{"compound": "aluminum monotelluride", "space_group": "I4/mmm", "method": "r²SCAN+rVV10", "atomic volume [Å³/atom]": 24.8}
{"compound": "Gd7Sc8RuO16", "space_group": "Pm", "method": "DFT-r2SCAN", "atomic volume [Å³/atom]": 17.4}